Simulation summary

Formula  Symmetry  System  Method  Remark  Result
Sc4MgHfOs4  P4/m  -  r2SCAN meta-GGA  -  atomic volume 17.5 Å³ per atom
orthorhombic VK$_3$O$_4$  #62  temperature: 300  Boltzmann equation in PET-MAD, on a structure that the potential relaxed and DFT didn't  -  mode-averaged relative phonon linewidth ⟨Γ/ω⟩ (MLFF + BTE, 300 K) 12.27 %
YGa  Cmcm  -  r2SCAN meta-GGA  -  calculated density 5.51 g cm⁻³; energy relative to the most stable decomposition products -34 meV atom⁻¹; E$_{coh}$ 4.24 eV/atom; DOS(E$_F$) 0.53 per eV per atom
beta-InSe  #194  -  HSE06 hybrid DFT  -  assured HSE06 hole DOS effective mass 0.62 mₑ
rhombohedral Sb$_3$AsO$_6$  #166  -  r²SCAN+rVV10  -  computed minimum direct energy gap 3.50 eV
rhombohedral CoFeSi$_4$  #166  -  r2SCAN meta-GGA  the magnetic order is undecided  magnetization M 0.00 μB/atom
orthorhombic In$_2$S$_3$  #70  temperature: 300, bands: hse06, carriers: electrons, doping: 19  strained cells' stresses (r²SCAN)  -  longitudinal elastic constant c$_l$ (input to AMSET) 92 GPa
cubic Ta$_3$LaSr$_2$O$_{11}$  #201  -  PBE0  -  magnetization M 0.00 μB/atom